When CuLi4Br5 (space group #160) is calculated with TASK, the harmonic average of the effective mass of holes over crystal directions is 1.473 m_0.